Calculated properties

We ran PBEsol on HSE06 geometries on S on N's site next to a vacancy of Ga in wurtzite GaN (P63mc) (charge 0, spin 1, about C1 symmetry) and found that its spin population summed over all Ga atoms is 0.02 electrons, its spin population summed over all N atoms is 1.93 electrons and its spin population summed over all S atoms is 0.05 electrons.
We ran r2SCAN on HSE06 geometries on a vacancy–Sn defect pair (V_Ga–Sn_Ga) in beta-gallium sesquioxide (C2/m, no. 12) (charge 0, spin 1, on the Ga site with 4 O at a mean 1.84 Å and the Ga site with 4 O at a mean 1.84 Å, about C2h symmetry) and found that its spin population summed over all Ga atoms is -0.04 electrons, its spin population summed over all O atoms is 2.04 electrons and its spin population summed over all Sn atoms is 0.00 electrons.
We ran r2SCAN on HSE06 geometries on an O–N defect pair (O_P–N_P) in zincblende gallium monophosphide (charge 0, spin 1/2, about Cs symmetry) and found that its spin population summed over all Ga atoms is 0.57 electrons, its spin population summed over all N atoms is 0.08 electrons, its spin population summed over all O atoms is 0.07 electrons and its spin population summed over all P atoms is 0.27 electrons.
When Ga on Zn's site next to Li on Zn's site in InGaZnO4 (P2/m) (Ga and Zn ordered in rows, charge +1, spin 1/2, about C1 symmetry) is calculated with PBEsol on HSE06 geometries, the spin population summed over all Ga atoms is -0.01 electrons, the spin population summed over all In atoms is 0.00 electrons, the spin population summed over all Li atoms is 0.00 electrons, the spin population summed over all O atoms is 0.97 electrons and the spin population summed over all Zn atoms is 0.05 electrons.